## bare amorphous Al2O3, reaction HfCl4 → HfCl3* + Cl* at a full inhibitor layer of (dimethylamino)trimethylsilane (bound by SiMe3(NMe2) → SiC4H12N* + CH3*; 0.9 per nm²), 1.11 nm² cell
HSE06-D3(BJ)//r²SCAN+rVV10 results
remark: not checked against measurements; an unconfirmed saddle; one patch of a glass that a learned potential made
E_TS relative to the separated reactants: -1.83 eV
activation energy from the adsorbed state: 0.85 eV
ΔE_TS = E_TS(with inhibitor) − E_TS(without inhibitor), best site on each surface: 0.96 eV

## bare W(110), reaction MoOCl4 → MoOCl3* + Cl* at a full inhibitor layer of ethanol (bound by EtOH → C2H5O* + ½ H2; 6.7 per nm²), 1.48 nm² cell
optB88-vdW//r²SCAN+rVV10 results
remark: not checked against measurements; the top may be a constrained point on the way into the layer
E_TS relative to the separated reactants: -0.15 eV

## bare Ru(0001) slab, reaction [C2H3O2]* + MoCl5 → Cl* + [C2H3O2]MoCl4* at a full inhibitor layer of acetic acid (bound by AcOH → C2H3O2* + ½ H2; 7.6 per nm²), supercell area of 1.57 nm²
optB88-vdW//r²SCAN+rVV10 results
remark: not checked against measurements
E_TS relative to the separated reactants: 0.90 eV
reaction energy from the separated reactants to the adsorbed products: 0.03 eV

## amorphous SiO2 with 4.1×10¹⁴ OH/cm², reaction O-H* + ZrCl4 → O-ZrCl3* + HCl at a full inhibitor layer of (dimethylamino)trimethylsilane (bound by SiMe3(NMe2) + H* → SiC3H9* + C2H7N; 2.8 per nm²), less one molecule per cell,, supercell area of 1.45 nm²
r²SCAN+rVV10 results
remark: not checked against measurements; one patch of a glass that a learned potential made; the slab has a lower form
E_TS relative to the separated reactants: -0.24 eV
activation energy from the adsorbed state: 0.69 eV
ΔE_TS = E_TS(with inhibitor) − E_TS(without inhibitor), best site on each surface: 0.46 eV
reaction energy from the separated reactants to the adsorbed products: -0.54 eV
energy of the separated products relative to the separated reactants: -0.02 eV

## amorphous Si3N4 with 4.3 NH2 and 4.3 NH per nm², reaction [C2H3O2]* + HfCp(NMe2)3 → NMe2* + [C2H3O2]Hf(C5H5)(NMe2)2 (HfCp(NMe2)3 = (cyclopentadienyl)tris(dimethylamido)hafnium) at a full inhibitor layer of acetic acid (bound by AcOH + NH2* → C2H3O2* + NH3; 4.3 per nm²), less one molecule per cell,, 1.16 nm² cell
ωB97M-V//r²SCAN+rVV10 results
remark: not checked against measurements; from a constrained structure, not a true saddle; its edge-sharing tetrahedra may be unusually reactive; one patch of a glass that a learned potential made; the slab has a lower form
E_TS relative to the separated reactants: 0.44 eV
activation energy from the adsorbed state: 1.54 eV

## amorphous HfO2 with 6.7×10¹⁴ OH/cm², reaction [C3H7O]* + HfCp(NMe2)3 → NMe2* + [C3H7O]Hf(C5H5)(NMe2)2 (HfCp(NMe2)3 = (cyclopentadienyl)tris(dimethylamido)hafnium) at a full inhibitor layer of isopropanol (bound by iPrOH + OH* → C3H7O* + H2O; 5.0 per nm²), supercell area of 1.19 nm²
HSE06-D3(BJ)//r²SCAN+rVV10 results
remark: not checked against measurements; from a constrained structure, not a true saddle; one patch of a glass that a learned potential made
E_TS relative to the separated reactants: 4.29 eV
activation energy from the adsorbed state: 5.10 eV

## hydroxylated m-ZrO2(-111) surface (4.5 bridging OH/nm²), reaction O-[C3H9Si]* + Ru(EtCp)2 → O-Ru(EtCp)* + [C3H9Si]EtCp (Ru(EtCp)2 = bis(ethylcyclopentadienyl)ruthenium) at a full inhibitor layer of (dimethylamino)trimethylsilane (bound by SiMe3(NMe2) + H* → SiC3H9* + C2H7N; 3.0 per nm²), less one molecule per cell,, supercell area of 1.33 nm²
rev-vdW-DF2//r²SCAN+rVV10 results
remark: not checked against measurements; from a constrained structure, not a true saddle
E_TS relative to the separated reactants: 4.14 eV
activation energy from the adsorbed state: 4.94 eV

## bare Mo(110) slab, reaction Mo(MeCp)(CO)2(NO) → O* + C8H7MoNO2* (Mo(MeCp)(CO)2(NO) = dicarbonyl(methylcyclopentadienyl)(nitrosyl)molybdenum), supercell area of 1.12 nm²
RPBE//r²SCAN+rVV10 results
remark: r2SCAN+rVV10 missed its lab check on barriers
E_TS relative to the separated reactants: -3.42 eV

## bare Cu(111) slab, reaction HfCpCl3 → Hf(C5H5)Cl2* + Cl* (HfCpCl3 = trichloro(cyclopentadienyl)hafnium) at a full inhibitor layer of aniline (bound by aniline → C6H6N* + ½ H2; 5.4 per nm²), less one molecule per cell,, supercell area of 1.48 nm²
optB88-vdW//r²SCAN+rVV10 results
remark: not checked against measurements
E_TS relative to the separated reactants: 1.40 eV
activation energy from the adsorbed state: 2.12 eV
ΔE_TS = E_TS(with inhibitor) − E_TS(without inhibitor), best site on each surface: 2.03 eV
reaction energy from the separated reactants to the adsorbed products: 0.03 eV